| formula | symmetry | case | theory | shortest O-Co interatomic distance [Å] | separation of the oxygen atom from the closest ideal O-neighboring cobalt lattice site [Å] |
|---|---|---|---|---|---|
| Co | P63/mmc | interstitial O, ferromagnetic, most stable site, O next to 6 Co | RPBE | 1.93 | 1.77 |